DFT results

compound; case; theory; remark; isotropic ²⁹Si hyperfine coupling a [MHz]; axial ²⁹Si hyperfine coupling b (A∥ = a + 2b) [MHz]
4H-CSi; S substitutional on C next to the F interstitial (S_C–Fᵢ), 4H polytype, charge 0, spin 1/2, on the hexagonal site of C, about Cs symmetry, nucleus: Si with 4 C at 1.88 to 1.92 Å, 5.79 Å from the atom with the most spin; PBEsol on HSE06 geometries; "probably depends on the cell's size; a mean over unlike nuclei or directions; rough, as it's sensitive to the k-mesh; the isotropic part lacks core polarization"; -30.0; -0.75
diamond cubic Si; Au on a lattice site next to the Mn interstitial (Au_Si–Mnᵢ), charge +1, spin 3/2, about C3v symmetry, nucleus: Si with 4 Si at 2.34 to 2.35 Å, 4.84 Å from the atom with the most spin, mean of 3 alike; HSE06; "may be spin-contaminated; sensitive to the k-mesh; the isotropic part lacks core polarization"; -6.24; -0.32